Simulation summary

Calculations on a Ni(La) center in hexagonal lanthanum(III) oxide (charge -1, spin 1, about C3v symmetry, nucleus: La with 7 O at 2.33 to 2.80 Å, 3.32 Å from the atom with the most spin, mean of 3 alike) with HSE06 (remark: hardly checked against measurements for such a metal; the isotropic part lacks core polarization) yield an isotropic part of the ¹³⁹La hyperfine tensor of -1.19 MHz and a lanthanum-139 axial hyperfine parameter b (with A∥ = a + 2b) of 0.22 MHz.